Computed values

## isolated slab of 4 cation layers cleaved from bulk rutile GeO2 (P42/mnm) along the (110) plane, 2×1 supercell, 2 HCl adsorbed on each surface per 36 Å² cell
LDA on r2SCAN+rVV10 geometries results
remark: not checked against measurements; sensitive to the arrangement of H
absolute difference in E_vac between the top and bottom surfaces: 0.01 eV

## adsorbed Bi 3-mer on O-modified W(110) (2×1 adlayer, θ = 1/2, threefold-coordinated sites), most favorable stacked or standing-up configuration
r2SCAN+rVV10 results
shortest Bi-Bi distance in the cluster: 3.06 angstrom
nearest-neighbour distance to surface O: 2.87 angstrom
overall charge state of the cluster from Bader charge analysis: 0.22 e
cluster-projected net spin moment, Hirshfeld scheme: 0.8 Bohr magnetons
binding energy of the cluster to the surface, relative to the free cluster in the same frozen geometry (positive if bound): 4.36 eV